Relaxed structures from a DFT study of interstitial C in ScAl7N8 (Cm)

They can include metastable forms and reference structures, such as a clean host or a free molecule. Learned potentials proposed many of the starting structures, and made any amorphous part.

A periodic cell (Al28CN32Sc4, atomic moments summing to 1.2 μB), relaxed in r2SCAN with forces of up to 0.11 eV/Å left:
65
Lattice="-5.0116 6.3218 5.4805 5.0116 6.3218 -5.4805 -5.0257 6.3218 -5.484" pbc="T T T"
Al 0.076 11.003 -8.165
N -0.601 9.434 -7.385
Al -2.491 9.445 -7.304
Al -2.424 12.623 -7.335
N -0.519 12.614 -7.321
Sc 0.09 9.355 -5.468
Al -4.998 9.5 -5.488
N -3.088 9.486 -5.501
N 2.176 9.534 -5.496
Sc -4.967 12.623 -5.498
N -2.9 12.619 -5.504
Al -4.931 15.746 -5.469
N -3.011 15.769 -5.484
Al -0.455 6.387 -5.436
N 1.35 6.868 -5.377
Al -2.431 11.022 -4.599
N -0.545 11.082 -4.554
Al -2.425 14.196 -4.581
Al -2.634 7.926 -4.507
N -5.525 8.017 -4.476
Al 2.635 8.043 -4.473
N -5.572 10.982 -4.5
N -5.571 14.276 -4.504
N -5.459 17.197 -4.451
N -0.812 7.886 -4.404
Al 0.049 4.748 -2.762
N -3.05 11.018 -2.78
Al 0.08 11.02 -2.793
N -3.04 14.21 -2.764
N -3.052 4.706 -2.699
N 1.972 4.714 -2.731
Al -4.977 7.905 -2.697
N -3.107 7.904 -2.669
Al 0.011 7.871 -2.743
N 1.95 7.894 -2.718
Al -4.977 11.044 -2.739
Al -4.971 14.195 -2.734
Al -2.349 12.603 -2.055
N -0.489 12.619 -2.055
N -0.492 3.139 -1.862
N -0.596 6.299 -1.94
N -5.628 9.481 -1.933
Al -7.528 12.622 -1.876
N -5.622 12.618 -1.862
Al -2.392 3.139 -1.843
Al -2.484 6.307 -1.841
Al -7.504 9.479 -1.837
Al -2.413 9.468 -1.826
N -0.499 9.474 -1.815
C -2.556 12.486 -0.064
Al -4.963 6.287 0.006
N -3.012 6.309 0.006
N -2.903 9.434 0.002
Sc -4.984 9.512 -0.007
N -7.975 12.63 -0.015
Sc -0.119 12.605 -0.023
Al -2.417 4.753 0.927
N -5.561 7.804 0.94
Al -2.425 7.87 0.926
Al -2.289 10.855 1.029
Al -7.553 11.037 0.955
N -5.668 11.138 0.995
N -3.049 4.713 2.722
Al -4.923 7.893 2.691
N -3.04 7.89 2.723

A periodic cell (Al28CN32Sc4, charge -3, atomic moments summing to 0.8 μB), relaxed in r2SCAN:
65
Lattice="-5.0116 6.3218 5.4805 5.0116 6.3218 -5.4805 -5.0257 6.3218 -5.484" pbc="T T T"
Al 0.092 11.11 -8.338
N -0.424 9.509 -7.604
Al -2.342 9.507 -7.421
Al 2.477 9.484 -7.42
Al -2.359 12.672 -7.377
N -0.441 12.672 -7.371
Sc -0.133 9.529 -5.565
N -2.257 9.611 -5.575
Sc -4.861 6.526 -5.526
N 2.102 9.487 -5.542
Sc -4.949 12.551 -5.537
N -2.866 12.634 -5.535
Al -4.931 15.839 -5.532
N -2.984 15.802 -5.518
N -4.188 8.513 -4.861
Al -2.428 7.948 -4.626
Al -2.266 11.132 -4.586
Al -2.431 14.212 -4.607
N -5.505 14.294 -4.646
N -5.516 17.364 -4.624
N -0.368 7.767 -4.524
Al 2.123 7.801 -4.548
N -5.727 10.976 -4.532
N -0.375 11.275 -4.481
N 3.905 7.685 -4.391
Al -4.874 7.993 -3.009
Al -4.964 14.214 -2.854
Al 0.09 4.697 -2.759
N -3.035 4.761 -2.816
N 2.021 4.79 -2.793
Al -4.944 11.013 -2.848
N -3.023 11.044 -2.836
N -3.06 14.203 -2.815
N -2.895 7.897 -2.704
Al -0.005 7.872 -2.711
Al 0.097 11.137 -2.714
N 1.852 7.888 -2.641
N -0.574 6.258 -1.965
N -5.579 9.466 -2.028
N -0.638 3.161 -1.883
Al -2.443 6.305 -1.884
Al -7.474 9.458 -1.896
Al -2.375 9.495 -1.893
N -0.488 9.524 -1.88
N -5.471 12.608 -1.94
Al -2.512 12.632 -1.879
Al -7.38 12.652 -1.896
N -0.635 12.671 -1.932
Al -4.899 6.389 -0.05
N -2.985 6.35 -0.067
Sc -4.915 9.454 -0.088
N -2.851 9.508 -0.079
N -3.167 12.542 -0.107
Al -5.064 12.563 -0.061
N -7.713 12.589 -0.048
Al -0.67 2.999 0.061
Al -2.569 4.783 0.928
N -5.581 7.839 0.922
Al -2.382 7.93 0.879
Al -7.397 11.045 0.889
Al -2.385 11.096 0.853
N -5.532 11.063 0.96
Al -4.948 7.914 2.716
C -3.009 7.913 2.703
N -3.035 4.731 2.764

A periodic cell (Al28CN32Sc4, charge +1, atomic moments summing to 0.6 μB), relaxed in r2SCAN with forces of up to 0.33 eV/Å left:
65
Lattice="-5.0116 6.3218 5.4805 5.0116 6.3218 -5.4805 -5.0257 6.3218 -5.484" pbc="T T T"
Al 0.082 11.011 -8.16
N -0.615 9.444 -7.4
Al -2.498 9.442 -7.292
Al -2.423 12.619 -7.325
N -0.517 12.617 -7.315
N 1.352 6.723 -5.59
Al -0.524 6.36 -5.45
Sc 0.037 9.417 -5.477
Al -4.983 9.491 -5.485
N -3.066 9.478 -5.475
N 2.123 9.514 -5.497
Sc -4.987 12.621 -5.492
N -2.918 12.626 -5.501
Al -4.933 15.742 -5.473
N -3.015 15.776 -5.492
Al -2.447 11.045 -4.58
Al -2.431 14.206 -4.593
Al -2.579 7.929 -4.492
N -5.534 7.985 -4.485
N -5.581 10.958 -4.501
N -0.569 11.114 -4.534
N -5.58 14.282 -4.503
N -5.442 17.21 -4.453
N -0.734 7.875 -4.423
Al 2.666 8.121 -4.438
Al 0.044 4.75 -2.754
Al 0.069 11.024 -2.787
N -3.047 14.239 -2.777
N -3.049 4.711 -2.691
N 1.966 4.712 -2.712
Al -4.97 7.9 -2.694
N -3.091 7.91 -2.678
Al 0.02 7.875 -2.734
N 1.948 7.882 -2.735
Al -4.985 11.04 -2.74
N -3.055 11.043 -2.742
Al -4.978 14.208 -2.739
Al -2.344 12.653 -2.107
N -0.502 12.628 -2.028
N -0.593 6.306 -1.94
N -5.629 9.475 -1.94
Al -7.527 12.623 -1.896
N -5.624 12.621 -1.878
Al -2.396 3.146 -1.84
N -0.493 3.142 -1.844
Al -2.477 6.31 -1.839
Al -7.505 9.481 -1.838
Al -2.407 9.474 -1.82
N -0.497 9.477 -1.818
Al -4.97 6.301 0.012
N -3.019 6.304 0.004
N -2.904 9.433 0
Sc -4.986 9.506 -0.007
C -2.566 12.452 0.002
N -7.916 12.635 -0.013
Sc -0.044 12.599 -0.024
Al -2.429 4.749 0.924
N -5.567 7.812 0.946
Al -2.431 7.862 0.923
Al -7.545 11.022 0.969
N -5.665 11.124 1.003
Al -2.261 10.78 1.085
N -3.057 4.713 2.72
Al -4.931 7.906 2.693
N -3.048 7.893 2.725
